Relaxed structures from a DFT study of these cases:
- a Si dangling bond (backed by two Si and one O) with added S near the interface of HfO2 on Si(001)
- a Si dangling bond (backed by two Si and one O) near the interface of HfO2 on Si(001)

They can include metastable forms and reference structures, such as a clean host or a free molecule. Learned potentials proposed many of the starting structures, and made any amorphous part.

A periodic cell (H3Hf39O90SSi104, charge -1), relaxed in HSE06:
237
Lattice="10.8885 0 0 0 10.8885 0 -0.3885 -0.5417 31.6355" pbc="T T T"
O 6.503 9.599 0.014
O 1.342 9.37 0.185
O 1.175 4.15 0.315
Si 7.641 8.412 0.412
Si 0.162 10.49 0.396
Si 5.386 10.746 0.46
Si 2.394 3.086 0.566
Si 5.83 4.989 0.739
Si 10.859 5.204 0.654
Si 2.399 8.242 0.715
Si 7.444 3.201 0.778
Si 1.221 1.329 1.687
Si 9.331 9.501 1.71
Si 6.538 1.363 1.886
Si 3.968 4.125 1.937
Si 9.298 4.057 1.947
Si 6.687 6.819 1.907
Si 3.931 9.535 1.893
Si 1.131 6.766 1.974
Si 8.018 0.001 3.129
Si 2.54 0.038 3.183
Si 10.718 2.624 3.154
Si 5.274 8.149 3.238
Si 10.622 8.171 3.209
Si 5.205 2.684 3.299
Si 2.577 5.463 3.276
Si 8.038 5.499 3.307
Si 1.18 4.038 4.534
Si 1.146 9.545 4.522
Si 6.658 9.539 4.535
Si 3.857 1.342 4.635
Si 9.347 1.33 4.553
Si 6.612 4.091 4.577
Si 3.898 6.83 4.625
Si 9.369 6.831 4.663
Si 5.276 -0.017 5.918
Si 10.688 -0.016 5.926
Si 7.984 2.714 5.904
Si 10.743 5.422 5.928
Si 2.502 8.192 5.918
Si 2.509 2.72 5.958
Si 5.252 5.441 5.952
Si 7.973 8.193 5.952
Si 1.144 1.356 7.288
Si 6.622 1.359 7.285
Si 3.883 4.082 7.311
Si 9.341 4.079 7.259
Si 1.185 6.801 7.302
Si 6.612 6.821 7.287
Si 3.889 9.527 7.267
Si 9.336 9.531 7.317
Si 2.529 0 8.613
Si 10.676 2.723 8.63
Si 7.991 5.456 8.607
Si 5.229 8.161 8.631
Si 7.969 0.003 8.668
Si 5.255 2.714 8.653
Si 2.534 5.447 8.678
Si 10.693 8.155 8.659
Si 3.861 1.348 9.994
Si 9.339 1.376 10.01
Si 1.133 4.075 10.001
Si 6.635 4.112 9.968
Si 3.909 6.807 10.027
Si 9.328 6.787 10.014
Si 1.189 9.53 9.986
Si 6.573 9.519 9.999
Si 10.73 0.017 11.338
Si 2.484 2.702 11.344
Si 7.993 2.777 11.334
Si 7.916 8.127 11.339
Si 5.204 -0.012 11.359
Si 5.278 5.432 11.362
Si 10.687 5.434 11.388
Si 2.534 8.176 11.359
Si 6.549 1.455 12.602
Si 9.312 9.529 12.585
Si 3.86 4.065 12.65
Si 1.198 6.798 12.709
Si 1.164 1.363 12.781
Si 9.334 4.088 12.784
Si 6.609 6.766 12.784
Si 3.86 9.515 12.771
Si 7.964 0.099 13.814
Si 10.634 8.157 13.948
Si 5.183 2.734 14.032
Si 2.604 5.435 14.058
Si 5.208 8.123 14.118
Si 2.521 0.004 14.166
Si -0.158 2.759 14.167
Si 7.959 5.397 14.186
Si 6.669 9.632 15.15
Si 9.212 1.372 15.328
Si 9.447 6.759 15.431
Si 1.082 9.454 15.376
Si 3.958 1.334 15.523
Si 6.495 4.035 15.486
Si 1.288 4.121 15.507
Si 3.901 6.74 15.574
Si 8.104 8.367 16.414
Si 10.306 -0.264 16.546
Si 1.988 7.67 16.582
Si 7.607 2.42 16.72
Si 0.368 5.916 16.725
Si 5.564 0.048 16.753
Si 2.891 2.965 16.862
Si 5.103 5.216 17.047
O 9.167 9.504 17.184
O 6.646 1.183 17.32
O 6.965 7.701 17.312
O 4.003 4.024 17.519
S 8.314 3.988 17.901
O 10.602 0.406 18.018
H 2.215 8.114 17.973
O 4.997 9.961 17.959
O 2.339 2.284 18.24
O 0.19 5.556 18.284
O 5.634 5.818 18.467
Hf 5.968 7.97 19.027
Hf 9.242 10.213 19.307
O 7.725 8.968 19.423
Hf 1.02 1.355 19.456
O 1.688 10.262 19.534
O 3.899 7.884 19.561
Hf 3.69 9.982 19.702
O 10.608 2.775 19.84
O 8.119 0.879 19.907
Hf 10.132 4.779 19.864
O 8.655 6.143 19.889
O 4.35 1.031 19.987
O 6.006 2.945 20.094
Hf 3.981 3.136 20.238
O 10.119 8.722 20.3
Hf 6.899 4.871 20.37
O 2.512 4.528 20.496
O 5.488 9.676 20.627
O 6.546 7.047 20.678
O 10.52 0.333 20.783
Hf 6.285 0.833 20.805
O 8.584 3.796 20.874
O 4.855 5.014 21.011
O 2.118 1.948 21.064
Hf 3.356 6.57 21.101
Hf 8.398 7.786 21.134
Hf 9.234 1.991 21.415
O 0.329 5.217 21.516
Hf 0.862 9.541 21.472
O 1.531 7.602 21.565
O 2.947 10.044 21.633
O 7.578 9.93 21.917
O 7.327 1.886 22.219
O 4.071 2.856 22.257
Hf 1.657 3.783 22.269
O 4.45 7.617 22.297
O 9.147 6.344 22.447
O 6.898 4.942 22.48
O -0.183 2.775 22.592
O 5.249 0.435 22.666
Hf 3.213 0.845 22.726
O 10.19 8.712 22.839
Hf 5.69 9.081 22.757
O 3.06 5.415 22.914
Hf 0.168 6.72 22.966
Hf 5.042 4.516 23.192
O 7.409 7.944 23.213
O 1.091 -0.297 23.283
O 9.27 0.726 23.407
O 2.066 2.22 23.68
Hf 8.621 9.73 23.692
O 0.885 5.019 24.047
Hf 7.839 5.983 23.998
Hf 0.244 1.44 24.096
Hf 6.758 1.464 24.105
O 1.647 7.703 24.333
O 5.979 3.231 24.422
O 3.326 -0.297 24.482
O 5.737 5.963 24.519
O 6.671 10.333 24.473
O 9.961 6.622 24.841
O 4.977 8.547 24.755
Hf 2.629 5.973 24.922
O 3.664 4.225 25.078
O 8.557 4.4 25.216
Hf 1.68 9.554 25.238
O 0.268 2.83 25.549
O 5.114 1.314 25.592
O 8.881 9.589 25.689
O 0.774 0.377 25.812
O 7.993 1.495 25.763
Hf 10.528 4.776 25.756
O 7.665 7.027 25.828
Hf 4.813 10.243 25.878
Hf 5.69 7.218 26.098
Hf 4.389 2.988 26.378
O 1.423 5.63 26.528
O 3.668 6.797 26.485
Hf 9.432 7.747 26.544
O 0.365 8.689 26.727
Hf 7.81 3.269 26.844
O 3.08 9.452 26.774
O 5.944 4.157 26.912
O 6.242 9.16 27.051
Hf 8.035 -0.157 27.291
Hf 0.503 1.802 27.359
O 2.533 2.672 27.35
O 9.786 3.36 27.356
O 9.914 5.967 27.504
O 4.521 0.29 27.936
O 9.846 0.465 27.853
O 7.13 1.678 28.02
Hf 2.328 6.624 28.09
O 6.121 6.705 28.124
O 8.923 8.873 28.198
O 1.454 0.189 28.56
O 7.836 4.307 28.74
O 3.682 5.263 28.681
Hf -0.053 9.693 28.676
O 4.751 2.926 28.801
Hf 3.138 9.895 28.763
Hf 5.86 4.857 28.891
Hf 10.099 4.602 29.012
O 1.667 8.422 28.979
O 0.546 2.954 29.087
O 6.97 -0.467 29.173
Hf 2.52 3.595 29.16
O 1.213 5.333 29.176
Hf 6.394 8.465 29.163
Hf 5.66 1.135 29.265
O 4.429 8.478 29.297
O 7.494 7.388 30.527
O 10.224 10.22 30.51
O 4.495 0.021 30.689
O 2.76 2.441 30.773
O 5.38 4.858 30.815
H 7.28 2.312 30.942
O 9.783 5.108 30.908
H 2.665 7.018 31.202
